DFT results

- pristine bixbyite-type In2O3(111), surface In atom (bonded to 4 O, and to Cl of the adsorbate; 0.8 Å below the adsorbate-free surface's top heavy atom) beside reacted TiCl4 (split into Cl3Ti (on In and O) and Cl (on In)), coverage 0.56 per nm²: PBEsol ΔSCF on r2SCAN+rVV10 geometries (remark: its lab check passed, but had no case like this; other products may be lower) core-level In 3d5/2 binding-energy shift (relative to the substrate's own line) 0.25 eV